DFT results

Fe2ScSi2 [I4/mmm, #139] was studied in r2SCAN, where its interband imaginary permittivity ε″ at 3 eV equals 12 and its interband imaginary permittivity ε″ at 5 eV equals 8.3.
Within r2SCAN, AuPd4Nb [C2/m, #12] is found to have an average QTAIM atomic volume of Nb of 13.1 Å³, an average QTAIM atomic volume of Pd of 15.7 Å³ and an average QTAIM atomic volume of Au of 17.5 Å³.